Calculated properties

CuTe2O4Br (Pca21), Sb on Te's site; the study of a defect (r2SCAN+rVV10, against HSE06's band edges); mid-gap defect formation energy in the most favourable chemical-potential limit: 0.83 eV
Ta2Sb3Se2S2 (P-1); r2SCAN+D4; volume: 25 Å3/atom